Task: estimate the DFT (r2SCAN) result for one nitrogen atom captured by a single vacancy in Ta (elemental tantalum) [Im-3m] (N coordinated by 6 Ta).
Answer: net Bader charge of nitrogen -1.77 e and QTAIM atomic basin volume of N 9.6 Å^3

Task: estimate the B3LYP-D4/C-PCM result for the aqueous cleavage of the Ge-Ge bond of Ge(GeH3)(OH)2-GeH3 (a cluster model of germanium) by water (no further explicit waters, etchant at 1 mol/L, direct path with no adduct) (remark: this method missed its lab check; ωB97M-V's barriers for Ge and SiGe are far above those from measured etch rates).
Answer: rise in G at 25 °C evaluated between the same two points as the ωB97M-V barrier 176.4 kJ/mol

Q: What does HISS give for O_N in sinoite (disilicon dinitride oxide) (spin magnetic moments of 0 and 1 μB in charge states +1 and 0, respectively) (remark: one charge is never the lowest (negative U); such values missed their lab check)?
A: The Franck–Condon shift d_FC in charge state +1, from the geometry of charge state 0 is 3.15 eV.

Task: estimate the hybrid DFT (HSE06) result for one F atom replacing one O atom in amorphous In-Zn oxide (In:Zn atomic ratio 1:5) (at the oxygen site with four zinc nearest neighbours at 1.96, 1.99, 2.01 and 2.09 Å prior to defect formation) (remark: a learned potential made the glass; not checked against measurements; one site in one model; one of its charges may have a lower form; includes a lasting rearrangement of the glass).
Answer: (+1/-1) defect level below the bottom of the conduction band -1.35 eV

Task: estimate the r²SCAN on HSE06 geometries result for the Ti_Hf–Si_Hf pair in HfO2 (hafnium dioxide) [Pca2_1] (defect charge +1, electron spin 1/2, point symmetry ~C1) (remark: a lower, rearranged state exists; the electron may be partly the host's own).
Answer: combined contribution of all hafnium atoms to the net spin magnetisation -0.01 electrons, combined contribution of all oxygen atoms to the net spin magnetisation 1.03 electrons, combined contribution of all silicon atoms to the net spin magnetisation -0.01 electrons and combined contribution of all titanium atoms to the net spin magnetisation 0.00 electrons

Q: What does r²SCAN+rVV10//rev-vdW-DF2 give for N2 adsorbed on Rh(111) with a precoverage of 3.0 PF3 nm⁻² (lateral cell area: 1.01 nm²) (remark: the same calculation in rev-vdW-DF2 missed its lab check on clean surfaces; the slab's lower magnetic state isn't used)?
A: The E_ad (negative = bound) is -0.78 eV and the shift in adsorption energy vs. the clean surface (positive if weaker) is -0.02 eV.

Task: estimate the LDA on r²SCAN+rVV10 geometries result for a wurtzite-phase Al0.67Sc0.33N (0001) layer between two grounded Ti-terminated TiN (111) contacts (8 cation planes thick, ordered alloy with zigzag chains of the rarer cation, rock-salt TiN strained to fit the film, single domain, with Ga in place of all the outermost cations at its top interface, polarized toward the top interface) (remark: not checked against measurements; the electrode is strained by up to 5.6%; an interface reacted).
Answer: top-interface CBO shift from the stoichiometric-interface value -1.09 eV

Task: estimate the r²SCAN molecular dynamics result for the recoil ejection of I from the surface of slab of Si(100)-(2×1) with each dimer atom capped by one H and 0.8 caps per nm² subsequently exchanged for I (outermost I coordinated to 1 Si of the surface, one run after a 4.331 eV kick straight out along the normal, lateral cell area 1.18 nm², 0 K).
Answer: atomic-sphere magnetic moment of the I at t = 20.59 fs 0.00 μ_B, atomic-sphere magnetic moment of the I at t = 42.59 fs 0.00 μ_B, atomic-sphere magnetic moment of the I at t = 71.19 fs 0.00 μ_B, atomic-sphere magnetic moment of the I at t = 104.19 fs 0.00 μ_B and atomic-sphere magnetic moment of the I at t = 148.19 fs 0.38 μ_B

Q: What does rev-vdW-DF2 give for the reaction WCl5(g) + 5/2 HCHO(g) → W(s) + 5/2 CO(g) + 5 HCl(g), per W atom deposited (remark: this method missed its lab check, putting depositions too far uphill)?
A: The electronic energy of reaction is 1.74 eV, the reaction free energy at 200 °C with each gas at 1 bar is -1.18 eV, the reaction free energy at 300 °C with each gas at 1 bar is -1.70 eV and the reaction free energy at 400 °C with each gas at 1 bar is -2.22 eV.

Q: What does r²SCAN+rVV10 on rescaled rev-vdW-DF2 geometries give for inward diffusive transport of S at the mixed Al–Sc termination of Al3Sc(111) (1.1 S/nm², most stable site at depth ≤ 2.15 Å → most stable site at 2.15–4.3 Å depth) (remark: not checked against measurements; metastable, as a structure with a displaced host atom lies over 1 eV lower; the saddle leads to a state with a displaced host atom; not the effective barrier, as the route passes a lower minimum that would trap the atom)?
A: The transition-state energy relative to the initial state, excluding zero-point energy is 1.30 eV.

Q: What does transition-state theory with Eckart tunneling on CCSD(T)//ωB97X-D3(BJ) give for the gas-phase protolysis SiHI2N(CH3)2 + HI → SiI3N(CH3)2 + H2 (remark: the same calculation in ωB97M-V missed its lab check on rates; its basis overbinds saddles with such heavy atoms, so the barrier is probably too low)?
A: The log10 of the high-pressure-limit rate constant (cm³ molecule⁻¹ s⁻¹) at 100 °C is -35.0, the log10 of the high-pressure-limit rate constant (cm³ molecule⁻¹ s⁻¹) at 200 °C is -30.6, the log10 of the high-pressure-limit rate constant (cm³ molecule⁻¹ s⁻¹) at 300 °C is -27.6 and the log10 of the high-pressure-limit rate constant (cm³ molecule⁻¹ s⁻¹) at 400 °C is -25.5.

Task: estimate the transition-state theory on RPBE//r²SCAN+rVV10 result for the etch step (*Ge)2(*GeH)Ge(NH2) + HCl(g) → (*Ge)2GeCl(NH2) + *GeH2 (HCl breaking the Ge-Ge dimer bond) on Ge(100)-(2×1), with one H on each dimer atom (1.28 nm² cell) (remark: r2SCAN+rVV10 missed its lab check on barriers; a higher saddle may lie on the way; a proton is already shared or passed in the adsorbed state).
Answer: log10 of the forward rate constant (s⁻¹) at 25 °C, starting from the adsorbed reactant -11.1 and log10 of the forward rate constant (s⁻¹) at 250 °C, starting from the adsorbed reactant -0.6